- CuPdHf4 (Cmmm), Zn dopant on a Cu site, 1 in 6: DFT-r2SCAN mean density of states in a window of roughly ±0.4 eV centred on EF 0.581 states/eV per atom